First-principles data

| Formula | Space group | Case | Functional | Remark | Result | lab value |
|---|---|---|---|---|---|---|
| Cu2In2SiGeSe8 | C2, #5 | - | DFT (r2SCAN) | - | hole mass (harmonic mean over directions) 0.400 m_e | - |
| SrBi2O6 | P-31m, #162 | +2% uniaxial strain parallel to [11-20] | mBJ | - | onset of strong absorption (10 per μm) 3.189 eV; reflectance at 589 nm 11.95 %; refractive index at 589 nm 2.056; extinction coefficient at 589 nm 0.000; refractive index at 193 nm 1.970; extinction coefficient at 193 nm 0.729 | - |
| Sr2Zn2InGa5 | C2 | - | DFT (PBEsol) | - | bulk modulus 55 GPa | - |
| VPt3 | Pm-3m | - | DFT (PBEsol) | - | calculated band gap 0.0 eV | - |
| Ga2SbPAs2 | P3m1 | - | DFT (r2SCAN) | - | volume 25 Å³ per atom | - |
| anti-CdI2-type Ta2C | - | applied [1-100]–[0001] shear of +3.38% | TASK | doubtful: the k-mesh, or the interpolation on it, may be too coarse | density of states within about 0.2 eV of the Fermi level 0.210 states/eV per atom | - |
| CsHSe | P21/m, #11 | - | PBEsol+D4 | - | calculated band gap 2.7 eV | - |
| ZrSiO4 | Pmmm, #47 | - | DFT (r2SCAN) | - | calculated band gap 2.0 eV | ZrSiO4 (amorphous): band gap = 6.0 eV |
| In5BAs4Sb2 | P3m1, #156 | - | PET-OMAD-S (machine-learned potential) | without LO-TO splitting | top optical phonon 588 cm⁻¹ | - |
| Ge2ZrSnO6 | P4/mmm | - | DFT (r2SCAN) | - | energy of formation -1.7 eV per atom | - |
| RuPt3Al4 | P4/mmm, #123 | - | hybrid DFT (HSE06) | - | lowest optical phonon at the zone centre (negative if imaginary) -33.80 cm⁻¹ | - |
| IrAlO4 | I41md, #109 | +2% uniaxial strain parallel to [110] | DFT (r2SCAN) | - | lattice constant a 6.294 Å; lattice constant c 5.965 Å; density 7.965 g/cm³; mean distance to the nearest neighbour 1.893 Å; shortest distance from Ir to its first shell of neighbours 1.925 Å; longest distance from Ir to its first shell of neighbours 1.981 Å | - |
| NiGeS3 | P-31m, #162 | - | PET-OMat-S (machine-learned potential) | doubtful: it includes the strain energy of another functional's geometry | energy of formation -0.2 eV per atom | - |
| Y4SnBiS2 | P2/m, #10 | - | vdW-DF3-opt2 | - | density of states within about 0.2 eV of the Fermi level 0.452 states/eV per atom | - |
| inverse Heusler Fe2CoGe | - | biaxially strained by -2% in the (110) plane | DFT (r2SCAN) | - | density of states within about 0.2 eV of the Fermi level 0.628 states/eV per atom; mean Fermi velocity 3.756 10⁵ m/s; spin polarisation near the Fermi level -33.92 %; largest spin moment on one atom 2.800 μB; energy relative to the unstrained cell 11.80 meV/atom; mean in-plane stress, positive in tension -8.402 GPa | - |
| NiCuAl4 | C2/m, #12 | - | BEEF-vdW | - | energy of formation -0.2 eV per atom | - |
| Fe2In3 | P-3m1, #164 | - | DFT (PBEsol) | - | net moment 0.9 μB per atom | - |
| YReNi4 | F-43m, #216 | - | PBEsol+DMFT | - | largest lasting moment of a d shell in the paramagnet 0.170 μB; largest instantaneous moment of a d shell 1.056 μB; mass enhancement of the quasiparticles 1.398 | - |
| Ti2SnS4Te2 | Cm, #8 | - | r2SCAN+rVV10 | - | density of states within about 0.2 eV of the Fermi level 0.244 states/eV per atom | - |
| BeO2 | Pa-3, #205 | - | DFT (PBEsol) | - | volume 7 Å³ per atom | - |
| Sn5GeC4 | Cm | - | MACE-MPA-0 (machine-learned potential) | - | bulk modulus 98 GPa | - |
| B2S2O9 | C2 | at 1.5 GPa | HSE06+D3 | - | longest distance from S to its first shell of neighbours 1.501 Å; change in volume -4.600 % | - |
| TlCrF6 | R-3, #148 | - | hybrid DFT (HSE06) | - | volume 14 Å³ per atom | - |
| Sr3LaRuZnO8 | Amm2, #38 | - | DFT (PBEsol) | - | largest spin moment on one atom 1.402 μB | - |